Computed values

| Compound | Space group | System | Functional | Remark | Result |
|---|---|---|---|---|---|
| ordered Ba0.75Sr0.25Si2 | P-3m1 | - | DFT (LDA) | - | density of electronic states g(E) within roughly 0.4 eV on either side of the Fermi level 0.303 states/eV per atom; E_mix (ref. BaSi2 and SrSi2, both P-3m1) 3.159 meV/atom |
| Ta2Ru3In | P4/mmm | neutral indium-on-ruthenium antisite (next to 6 Ru and 8 Ta), 24 atoms/cell | r²SCAN+SOC | - | density of electronic states g(E) within roughly 0.4 eV on either side of the Fermi level 0.740 states/eV per atom |
| W3Rh5 | Amm2 | neutral rhodium vacancy defect (site 3 of 3), 32 atoms/cell | DFT-HSE06 | - | density of electronic states g(E) within roughly 0.4 eV on either side of the Fermi level 0.606 states/eV per atom |
| SrMgAu2Ge2 | C2/m | substitutional lithium impurity at the gold site, site fraction 1/8 | r²SCAN+rVV10+SOC | doubtful | density of electronic states g(E) within roughly 0.4 eV on either side of the Fermi level 0.385 states/eV per atom |
| Ca2Nb3O8 | C2/m | substitutional tantalum impurity at the niobium site (site 2 of 2), site fraction 1/6 | DFT-r2SCAN | doubtful: the average over energy may be far from the value at the Fermi level itself, and can even change the other way | density of electronic states g(E) within roughly 0.4 eV on either side of the Fermi level 0.165 states/eV per atom |
| BaNb7O9 | P4/mmm | - | DFT-r2SCAN | - | density of electronic states g(E) within roughly 0.4 eV on either side of the Fermi level 0.238 states/eV per atom |
| Pt7Cu5 | Pmm2 | neutral copper vacancy defect (next to 6 Cu and 6 Pt), 36 atoms/cell | DFT (LDA) | - | density of electronic states g(E) within roughly 0.4 eV on either side of the Fermi level 0.800 states/eV per atom |
| HfZr2TiSi8 | Amm2 | substitutional tungsten impurity at the zirconium site, site fraction 1/8 | HSEsol | doubtful: the cell isn't fully relaxed | density of electronic states g(E) within roughly 0.4 eV on either side of the Fermi level 0.251 states/eV per atom |
| MgPd2Ga | P6_3/mmc | substitutional aluminum impurity at the gallium site, site fraction 1/8 | AM05 | - | density of electronic states g(E) within roughly 0.4 eV on either side of the Fermi level 0.390 states/eV per atom |
| HfTaC2 | R-3m | substitutional vanadium impurity at the tantalum site, site fraction 1/7 | DFT (LDA) | - | density of electronic states g(E) within roughly 0.4 eV on either side of the Fermi level 0.306 states/eV per atom |
| Hf5Pt3 | P6_3/mcm | neutral hafnium vacancy defect (5-fold site), 32 atoms/cell | r²SCAN+SOC | - | density of electronic states g(E) within roughly 0.4 eV on either side of the Fermi level 0.804 states/eV per atom |
| CaCu2Al3 | P6/mmm | - | vdW-DF3-opt1 | doubtful | density of electronic states g(E) within roughly 0.4 eV on either side of the Fermi level 0.308 states/eV per atom |
| LuFe4Al8 | I4/mmm | neutral aluminum vacancy defect (12-fold site), 26 atoms/cell | optB88-vdW | - | density of electronic states g(E) within roughly 0.4 eV on either side of the Fermi level 0.642 states/eV per atom; spin polarization P close to the Fermi level -23.90 %; total spin magnetic moment of the cell 10.36 μ_B; largest single-site spin moment (m_max) 1.435 μ_B |
| CaZn4Ge3 | P4/mmm | neutral germanium vacancy defect (8-fold site), 32 atoms/cell | DFT-r2SCAN | doubtful | density of electronic states g(E) within roughly 0.4 eV on either side of the Fermi level 0.231 states/eV per atom |
| NbMo3Se6Te2 | P1 | - | HSE12s | - | density of electronic states g(E) within roughly 0.4 eV on either side of the Fermi level 0.252 states/eV per atom |
| IrCuAl2 | Fm-3m | substitutional lead impurity at the aluminum site, site fraction 1/16 | r²SCAN+SOC | - | density of electronic states g(E) within roughly 0.4 eV on either side of the Fermi level 0.357 states/eV per atom |